Simulation summary

Within PBE, the Cu3Ag2Cl4Br (11-20) surface (R3m) (3.9 Å film) is found to have an ionization potential of 4.84 eV.
A 2D slab of In2TeSe (C2/m) (2 layers) was studied in HSE06@PBE, where its ionization potential equals 5.41 eV.
Within LDA, the (010) surface of InGa5As6 (Cm) (6.1 Å film) is found to have an ionization potential of 5.09 eV.
the SiGe (11-20) surface (R-3m) (7.9 Å film, hydrogen-capped) was studied in PBEsol, where its ionization potential equals 4.55 eV.
Within PBEsol, the Ga4InP5 (11-20) surface (R3m) (5.9 Å film) is found to have an ionization potential of 5.37 eV.
Within PBEsol, the (10-10) surface of wurtzite MgSe (P63mc) (11.0 Å film) is found to have an ionization potential of 6.26 eV.
Within PBE, a 2D slab of SnGeCr2Te6 (remark: doubtful) is found to have an ionization potential of 4.86 eV.
Within HSE06, the (0 0 1) facet of Si (elemental silicon) (9.6 Å film, hydrogen-capped) is found to have an ionization potential of 5.55 eV.
A 2D slab of P-aurous bromide (1 layer) was studied in revTPSS, where its ionization potential equals 5.35 eV.
Within PBEsol, the ZnMg4O5 (1 0 0) surface (C2/m) (4.3 Å film) is found to have an ionization potential of 4.38 eV.
the scheelite-type lead tungsten oxide (0 0 1) surface (6.1 Å film) was studied in HSE06@PBE, where its ionization potential equals 8.28 eV.
The (11-20) facet of LuF3 (lutetium(III) fluoride) (P-3m1) (5.8 Å film) was studied in WC, where its ionization potential equals 7.76 eV.
Within PBE, the ZnCdSSe (11-20) surface (R3m) (4.0 Å film) is found to have an ionization potential of 6.03 eV.
the ZnMgO2 (11-20) surface (R3m) (9.8 Å film) was studied in HSE06@PBE, where its ionization potential equals 7.01 eV.
Within r2SCAN+rVV10, a 2D slab of Ta2PdN3Br3 (Cm) (1 layer) (remark: doubtful) is found to have an ionization potential of 6.37 eV.
The (100) surface of rutile GeO2 (P42/mnm) (13.3 Å film) was studied in r²SCAN, where its ionization potential equals 8.75 eV.